Simulation summary

crystal	symmetry	theory	E_form [eV per atom]
Rb2PdPt2S4	Fmmm	r2SCAN+rVV10	-0.84